crystal & space group & system & functional & remark & result \\
\hline
a-InGaZnO$_{4}$ & - & Zn atom (bonded to 4 O; 2.99 Å from the defect) at interstitial H (charge -1; as a hydroxyl; nearest metals Zn at 2.4 Å, Zn at 2.4 Å, Zn at 2.4 Å, Zn at 2.9 Å and Zn at 3.0 Å) & HSE06 on r2SCAN geometries & such values missed their lab check; a learned potential made the glass; metals trap two of the electrons, and in HSE06 such forms are almost never as stable as charge +1; includes a lasting rearrangement of the glass & electric quadrupole interaction constant C_Q(⁶⁷Zn) 25.9 MHz \\
a 5-atom Ta cluster on graphene & - & unreacted with the surface & GGA-PBEsol & the same calculation in r2SCAN+rVV10 missed its lab check & energy of the heaped or upright form less the flat-lying form -2.21 eV \\
monoclinic HfO2 & P21/c & C on O's site next to N on O's site, charge +1, at a 3-fold site of O, C1 symmetry, local vibrational mode: the only one, mainly a stretch of N-C & RPBE at r2SCAN's lattice & its lab check passed, but had no case like this & harmonic wavenumber ν̃ 1442 cm⁻¹ \\
bare NiAl(110) & - & surface Ni atom (bonded to 6 Al and 4 Ni, and to S of the adsorbate; 0.1 Å above the adsorbate-free surface's top heavy atom) beside intact adsorbed MeSH, coverage 1.08 per nm² & r2SCAN+rVV10 & - & shortest Ni–Al bond length 2.50 Å; largest bond length d(Ni–Al) 2.54 Å; min. Ni-Ni bond distance 2.90 Å; length of the longest nickel–nickel bond 2.95 Å; length of the Ni-S bond to the adsorbed species 2.24 Å \\
CH$_{3}$NCH$_{2}$* dissociation to CH$_{3}$NCH* and H* on the Mo/N termination of β-Mo$_{2}$N(001) & - & - & r2SCAN+rVV10//rev-vdW-DF2 & not checked against measurements & reaction energy with each species adsorbed separately -0.01 eV \\
the gas-phase ion-pair formation e⁻ + FeCp(NH2) → FeCp⁺ + NH2⁻ + e⁻ & - & - & r2SCAN-D4//ωB97X-D3(BJ) & not checked against measurements & thermochemical reaction threshold ΔE(0 K) 9.67 eV \\
Cu$_{2}$O & No. 224 & $\mathrm{Va_{O}}$-$\mathrm{Va_{O}}$ complex, charge 0, atom: O with 4 Cu at 1.86 to 1.96 Å, 3.4 Å from the defect & PBEsol ΔSCF on r2SCAN geometries & such values missed their lab check & O 1s core-level shift relative to the perfect crystal -0.36 eV \\
aqueous-phase Ge–Si bond scission in the SiGe cluster model Ge(SiH$_{3}$)(OH)$_{2}$-SiH$_{3}$ by HO$_{2}$⁻ without O–O cleavage in the anion & - & 3 extra explicit H2O, [etchant] = 1 M, associative pathway & r2SCAN-D4/SMD//B3LYP-D4 & this method missed its lab check; ωB97M-V's barriers for Ge and SiGe are far above those from measured etch rates & largest free energy barrier at 25 °C measured from the reactants or any preceding minimum 78.0 kJ mol⁻¹; log10 k (Eyring, per bond, k in s⁻¹, 25 °C, 1 M etchant) -0.9 \\
Zn-Zr co-doped wurtzite AlN with 8.33% Zn and 8.33% Zr on the cation sites & - & (0001) layer biaxially strained by +3%, one quasi-random Al$_{40}$Zn$_{4}$Zr$_{4}$N$_{48}$ structure, one polar domain & GGA-PBEsol & not checked against measurements & second-order elastic constant C11 296 GPa; second-order elastic constant C12 107 GPa; second-order elastic constant C13 112 GPa; second-order elastic constant C33 213 GPa; second-order elastic constant C44 108 GPa \\
Rh(CH$_{2}$CHCH$_{2}$)$_{3}$* on Rh(111) & - & - & rev-vdW-DF2 & this method missed its lab check on binding energies & G$_{ads}$ (harmonic), 10 Pa, 200 °C 0.03 eV; G$_{ads}$ (harmonic), 10 Pa, 300 °C 0.30 eV; G$_{ads}$ (harmonic), 10 Pa, 400 °C 0.56 eV \\
polar orthorhombic (Pca21) Hf0.5Zr0.5O2 with Y on 6.25% of the cation sites and Ta on 6.25% of the cation sites & - & stress-free, one quasi-random Hf14Zr14Y2Ta2O64 cell & LDA & not checked against measurements & lattice parameter a 5.202 Å; unit-cell dimension along the b axis 5.007 Å; lattice parameter c 5.024 Å \\
HF on a distorted clean cubic TaN(100) surface & - & coverage 0.65 per nm², reacted: split into F (on Ta) and H (on Ta), 1 F-H bond opened & r2SCAN+rVV10 & the thin slab distorts; the surface is metastable, as it has a lower form & nonlocal vdW term of the adsorption energy -0.08 eV \\